DFT results

AgZn3GaS5 [C2221], (1 0 1) surface plane by r2SCAN -> surface energy 0.48 J/m2
Sr15MgSn16O48 [I-42m] by HSE06 -> volume 13.1 Å³/atom